First-principles data

LaTaO4 (P-4m2), on the lattice of YTaO4 by DFT (r2SCAN) → computed band gap 2.08 eV